Compound; Space group; Case; Method; Remark; Result
Ba1 S4 Se2 Ta2; Cm, #8; -; LDA; doubtful: it includes the strain energy of another functional's geometry; excess enthalpy over a mechanical mixture of C2/m BaTa2S6 and C2/m BaTa2Se6 -13.44 meV per atom
chromium titanium vanadium selenide CrTiVSe4; P1, #1; neutral vanadium-on-Ti antisite defect, periodic cell with 35 atoms; r2SCAN+rVV10; -; "D(E) averaged from about 0.4 eV below to about 0.4 eV above EF 0.361 states/eV per atom; spin polarization near EF 84.25 %; total spin moment per cell 36 μB; maximum spin magnetic moment on a single atom 3.237 μB"
Ti3MoPt intermetallic; Cmcm, #63; (001) surface plane, film thickness 4.4 Å; r2SCAN+SOC; doubtful: it includes the strain energy of another functional's geometry; E_surf 2.20 J m-2
yttrium manganese iron silicide YMnFeSi2; I-4m2, #119; -; HSE06; doubtful: it includes the strain energy of another functional's geometry; heat of formation -0.40 eV/atom
YHOS; P21/m; (010) surface, 9.7 Å film; GGA-PBEsol; -; E_vac − E_VBM 5.04 eV
gallia (Ga2O3); P6_3/mmc, #194; neutral interstitial F (F_i), 40-atom cell, O-rich growth conditions; HSE06; -; formation energy 1.95 eV
TaFe intermetallic; Pm-3m, #221; -; r²SCAN; -; "D(E) averaged from about 0.4 eV below to about 0.4 eV above EF 0.689 states/eV per atom; spin polarization near EF 51.27 %; maximum spin magnetic moment on a single atom 1.582 μB"
Ca2 Ge1 P2; Cmc2_1, #36; (100) surface plane, film thickness 3.8 Å; GGA-PBEsol; -; E_vac − E_VBM 2.82 eV
Mg2 S5 Te1 Zn4; P3, #143; neutral Zn vacancy defect (v_Zn) (next to 3 S and 1 Te), periodic cell with 36 atoms; HSEsol; -; "computed largest energy gap near the Fermi level 2.275 eV; computed gap between the highest occupied and lowest unoccupied levels 0.517 eV; total spin moment per cell 2 μB; maximum spin magnetic moment on a single atom 0.433 μB"
Br1 I1 La1; P2_1/m, #11; -; r2SCAN+D3(BJ)-ATM; -; cell volume per atom 37.3 Å3/atom
IrNiCu2; P4mm; (110) surface, 5.5 Å film; HSE12s; -; computed E_gap 0.00 eV
Mo3Cr; Pm-3n; neutral Mo vacancy, 32-atom cell, Mo-rich; r2SCAN-L; doubtful: it includes the strain energy of another functional's geometry; formation energy 3.18 eV